Computed values

Task: estimate the HSE result for La on Zr's site next to Ta on Zr's site in monoclinic ZrO2 [P21/c] (charge +1, spin 1/2, about C1 symmetry, nucleus: Zr with 7 O at 2.03 to 2.27 Å, 2.27 Å from the atom with the most spin) (remark: not checked against measurements; a lower, rearranged state exists).
Answer: e²qQ/h (⁹¹Zr) -22.8 MHz and quadrupole asymmetry parameter 0.64

Task: estimate the HSE result for the (Y_{Hf}–Sc_{Hf}) defect complex in HfZrO4 [Pc, monoclinic] (polar orthorhombic phase, Hf and Zr in alternate (001) planes, charge -1, spin 1/2, about C1 symmetry, nucleus: Zr with 7 O at 2.04 to 2.24 Å, 2.14 Å from the atom with the most spin) (remark: this charge is never the stable one).
Answer: e²qQ/h (⁹¹Zr) 17.8 MHz, quadrupole asymmetry parameter 0.40, N↑ − N↓ in the atom's Voronoi cell -0.010 electrons, s-orbital spin population in the atom's PAW sphere -0.001 electrons and d-projected spin magnetization within the atom's PAW sphere -0.008 electrons